First-principles data

- insertion ZrCl₄(g) + SiH₂(g) → Zr(SiH₂Cl)Cl₃(g): ωB97X-D3(BJ) R_Zr–Cl (reacting bond in reactant 1) 2.31 angstrom, Zr–Cl Mayer bond order in the first reactant (reacting bond) 1.12, q(Zr) (Hirshfeld, reactant 1) 0.63 e
- ZrCl₃ + CH₃Cl abstraction channel of the gas-phase ZrCl₄ + CH₃ reaction: ωB97X-D3(BJ) R_Zr–Cl (reacting bond in reactant 1) 2.31 angstrom, Zr–Cl Mayer bond order in the first reactant (reacting bond) 1.12, q(Zr) (Hirshfeld, reactant 1) 0.63 e